GaAlSb2 in Pmm2
functional: r2SCAN+D4
remark: doubtful
mean electron effective mass: 0.15 m_e

ZnY2O4 in Fd-3m
functional: OFR2
mean electron effective mass: 0.34 m_e

ScIn3GaN5 in R3m
functional: PBEsol
mean electron effective mass: 0.10 m_e

Tl2MgSiS4 in I-42m
functional: rMGGAC
mean electron effective mass: 0.29 m_e